At the r²SCAN level, F migration by the interstitial mechanism in 4H-SiC [P63mc] (path: the lowest for long-range travel within one plane, charge -1) (remark: a rival form or path lies close; not checked against measurements) shows a lowest eigenvalue of the saddle-point elastic dipole tensor relative to the orientation-averaged ground state (positive for lattice expansion) of -3.0 eV, a middle eigenvalue of ΔP = P$_{saddle}$ − ⟨P$_{ground}$ state⟩, with ⟨ ⟩ the average over orientations (positive for lattice expansion) of -1.7 eV and a highest principal value of the activation elastic dipole tensor (saddle point minus orientation-averaged ground state, positive for expansion) of 25.4 eV.
According to HSE06, K diffusing interstitially in AlN (path: the lowest for long-range travel within one plane, charge +1) (remark: depends on the cell's size; a rival form or path lies close; not checked against measurements) has a lowest eigenvalue of the saddle-point elastic dipole tensor relative to the orientation-averaged ground state (positive for lattice expansion) of -5.4 eV, a middle eigenvalue of ΔP = P$_{saddle}$ − ⟨P$_{ground}$ state⟩, with ⟨ ⟩ the average over orientations (positive for lattice expansion) of 11.7 eV and a highest principal value of the activation elastic dipole tensor (saddle point minus orientation-averaged ground state, positive for expansion) of 13.3 eV.